Simulation summary

PET-MAD-S 1.6 (machine-learned potential) run on MgZn4S4Se (R3m), -1.2% biaxial strain in the (0001) plane finished: strain energy = 2.713 meV per atom, mean biaxial stress (tension positive) = -1.733 GPa
PBE+U run on Na5CoSO2 (P4/mmm), -0.5% (001) biaxial strain finished: magnetization M = 0.22 Bohr magnetons per atom
vdW-DF-cx run on VTiSi2 (Cmmm), on the lattice of HfTiSi2 (remark: doubtful) finished: mean carrier speed at the Fermi energy = 2.742 10⁵ m/s
HSE06 run on O3-type NaCoO2 finished: computed electronic band gap = 4.05 eV